First-principles data

cubic Au2MnAl (Fm-3m, cubic) was studied in r2SCAN, where its optical reflectivity R at 450 nm equals 51 %, its optical reflectivity R at 550 nm equals 52 %, its optical reflectivity R at 633 nm equals 60 % and its optical reflectivity R at 650 nm equals 64 %. Within r2SCAN+rVV10, La2CuSe (Cmcm) is found to have an optical reflectivity R at 450 nm of 32 %, an optical reflectivity R at 550 nm of 34 %, an optical reflectivity R at 633 nm of 46 % and an optical reflectivity R at 650 nm of 50 %.